Calculated properties

At the one-shot HSE06 on r2SCAN+rVV10 orbitals and geometries level, a free-standing (211) slab of antipolar orthorhombic (Pbca) Hf₀.₅Zr₀.₅O₂ with 5 cation layers (Miller indices referred to a 10.0 × 5.2 × 5.1 Å cell, alternating Hf and Zr planes, under +1.5% biaxial strain, clean surfaces) (remark: this method missed its lab check; it may have no barrier to the lower form; only metastable; the k-mesh can miss a band edge) shows a depth of the bulk valence band maximum below the higher of the two surface vacuum levels of 8.12 eV and a bulk-based ionization potential (IP) of the surface with lower E_vac of 8.07 eV.
According to r2SCAN+rVV10, a freestanding (110)-oriented film of SnO₂ in the α-PbO₂ structure (Pbcn, 2 cation layers thick) (4.7 x 5.7 x 5.2 Å reference cell for hkl, uncovered surfaces) (remark: the same calculation in HSE06 missed its lab check; the k-mesh can miss a band edge) has an E_vac − E_VBM(bulk) averaged over both surfaces of 8.09 eV.
According to one-shot HSE06 on r2SCAN+rVV10 orbitals and geometries, a free-standing (001) film of 6 cation layers cut from tetragonal (P42/nmc) HfO2 (indexed on a 3.6 × 3.6 × 5.2 Å cell, with 1 NH3 taken up on each face per 25 Å² cell) (remark: not checked against measurements; the film left that phase as it relaxed, and what it became depends on the search; sensitive to the arrangement of H; the k-mesh can miss a band edge) has an IP (average of both sides) of 6.04 eV.
According to r2SCAN+rVV10, a free-standing (110) slab of zinc blende (F-43m) GaN, 10 cation layers thick (hkl for a 4.5 × 4.5 × 4.5 Å cell, 2×2 in-plane cell, +6 H₂O per face per 57 Å²) (remark: the same calculation in HSE06 missed its lab check; some molecules are loosely bound and turn easily; sensitive to the arrangement of H; the k-mesh can miss a band edge) has an E_vac − E_VBM(bulk) averaged over both surfaces of 5.20 eV.
According to r2SCAN+rVV10, a 8-cation-layer (112̄0) free-standing slab of La₂O₃ in the hexagonal P-3m1 phase (HF adsorbed on both surfaces at 2 per 41 Å² each, indexed to lattice parameters 3.9, 3.9 and 6.1 Å) (remark: the same calculation in HSE06 missed its lab check; sensitive to the arrangement of H; the k-mesh can miss a band edge) has an E_vac − E_VBM(bulk) averaged over both surfaces of 5.18 eV.
According to r2SCAN+rVV10, a vacuum-separated ZrO₂ (1̄11) slab containing 6 cation layers and constructed from the monoclinic structure (space group P21/c) (clean surfaces, 1 substitutional Y_Zr and 1 H interstitial in a 44 Å² lateral cell, dopants in the second cation layer) (remark: not checked against measurements; the k-mesh can miss a band edge) has an ionisation energy I for the face near the dopant sites of 6.77 eV, an IE (face away from the dopants) of 6.69 eV, an electron affinity (EA) at the face closest to the dopants of 2.99 eV, a depth of the conduction band minimum below the vacuum level of the far face of 2.91 eV and a calculated bandgap (counting any surface states) of 3.78 eV.
At the one-shot HSE06 on r2SCAN+rVV10 orbitals and geometries level, a free-standing (100) film of 6 cation layers cut from polar orthorhombic (Pca21) HfO2 (polar axis c, 1×2 cell, bare, doped with 1 Al for Hf and 1 F for O per 51 Å² cell, dopants in the middle layers) (remark: not checked against measurements; the doped film is only metastable; the k-mesh can miss a band edge) shows an E_vac − E_VBM at the surface with the higher E_vac of 8.45 eV, a lower of the two faces' vacuum levels minus the valence band edge energy of 8.29 eV, a χ (face with higher E_vac) of 2.97 eV, an electron affinity E_ea of the termination with the lower vacuum energy of 2.81 eV and a calculated bandgap (counting any surface states) of 5.48 eV.
At the one-shot HSE06 on r2SCAN+rVV10 orbitals and geometries level, a suspended 6-cation-layer-thick TiO₂ membrane cut parallel to the (101) plane of anatase (I41/amd) (2×1 cell with bare faces: 1 Hf substituted for Ti, 39 Å² cell, dopants in the central layers) (remark: not checked against measurements; the k-mesh can miss a band edge) shows an E_vac − E_VBM at the surface with the higher E_vac of 8.42 eV and a lower of the two faces' vacuum levels minus the valence band edge energy of 8.35 eV.
According to one-shot HSE06 on r2SCAN+rVV10 orbitals and geometries, a vacuum-separated HfO₂ (111) slab containing 6 cation layers and constructed from the monoclinic structure (space group P21/c) (no surface passivation, Gd incorporated on Hf sites of the second cation layer from the top, 2 per 49 Å² cell along with 1 oxygen vacancy) (remark: not checked against measurements; the k-mesh can miss a band edge; 4f levels left out) has an ionisation energy I for the face near the dopant sites of 7.10 eV, an IE (face away from the dopants) of 7.93 eV, an electron affinity (EA) at the face closest to the dopants of 2.18 eV, a depth of the conduction band minimum below the vacuum level of the far face of 3.01 eV and a calculated bandgap (counting any surface states) of 4.92 eV.